Within GFN1-xTB (tight binding), MgPb3Se4 (#123) is found to have a shear modulus (VRH average) of 36.19 GPa, a Hill Young's modulus E_H of 94.65 GPa, an elastic constant C11 of 131.8 GPa, an elastic constant C12 of 96.98 GPa, an elastic constant C13 of 26.03 GPa and an elastic constant C33 of 177.3 GPa.